the transition state for diffusion of H into the Mo(100) surface, the most weakly bound atom of an adsorbed layer of 15.1 H atoms/nm² (12 per cell), with the others left on the surface, between its most stable site on the surface and that up to 2.15 Å deep by rev-vdW-DF2 → height h of H above the top atoms of the bare surface -0.32 Å, d_H–H (H atom to closest H) 1.67 Å, r(H–nearest Mo) 1.76 Å, r(H···H) to the closest other H in the layer 1.67 Å, Bader net atomic charge Q(H) -0.42 e